Computed values

Ba5Pt2In [Fmmm], neutral indium vacancy, simulation box of 32 atoms by DFT-r2SCAN → density of states within about 0.4 eV of the Fermi level 0.790 states/eV per atom
MnNi4Ge (100) [C2/m], film thickness 3.7 Å by DFT-r2SCAN → mean distance to the nearest neighbour 2.397 Å, distance between the film's outermost nuclei 2.364 Å, shortest distance between two atoms 2.364 Å
BaZnPb [P63/mmc], magnesium substituting for zinc, 1/8 substitution by vdW-DF3-opt1 → substitution energy 0.0 eV
Ga2O3 [P63/mmc], neutral Ar interstitial, 40-atom cell by DFT-HSE06 → largest shift of a host atom 1.163 Å